Computed values

hexagonal BN, C–vacancy defect pair (C$_{\mathrm{B}}$–v$_{\mathrm{N}}$), at the measured lattice, charge +1, spin 1/2, about C2v symmetry, nucleus: B with 3 N at 1.44 to 1.45 Å, 5.16 Å from the atom with the most spin, mean of 2 alike by r²SCAN on HSE06 geometries (remark: in a test radical the isotropic part was over 25% off the all-electron value) -> isotropic ¹¹B hyperfine coupling a 8.40 MHz, axial ¹¹B hyperfine coupling b (A∥ = a + 2b) 1.05 MHz